intermetallic PuNiIn5 (space group #123) was studied in r²SCAN, where its density equals 9.24 g/cm³, its energy above competing phases equals -13 meV/atom, its cohesive energy equals 3.20 eV/atom and its states at Fermi level equals 0.47 per eV per atom.
Cd7 Se4 Sn1 Te12 Zn8 (space group #1) (gap: HSE06, wavelength: 589, thickness: 500) was studied in HSE06 (with r2SCAN's spin-orbit coupling added), where its computed band gap with spin-orbit coupling equals 0.90 eV and its computed excess of the least direct gap over the band gap with spin-orbit coupling equals 0.69 eV.